Computed values

- Mg3MnCo2 [Fd-3m]: r2SCAN ⟨V_Bader⟩(Mg) 7.9 Å^3, ⟨V_Bader⟩(Mn) 16.8 Å^3, ⟨V_Bader⟩(Co) 27.5 Å^3
- YAg2O4 [C2/c]: r2SCAN formation energy from the elements -1.50 eV per atom
- ZrTiNi2Cu2Al2 [P-4m2, No. 115]: r2SCAN real part of the dielectric function at 633 nm 5.7, absorptive part ε_2 of the complex permittivity for 633 nm light 13
- Co2RuIr2 [P-3m1, No. 164]: r2SCAN magnitude of the Co spin magnetic moment with spin-orbit coupling 2.04 μB